DFT results

We ran DFT-HSE06 on MgHgTe2 [P3m1] and found that its calculated bandgap energy is 1.0 eV.